Calculations on MgHgS2 (space group P-4m2) (-2.4% biaxial strain in the (001) plane) with HSE06@PBE yield a calculated band gap of 2.1 eV.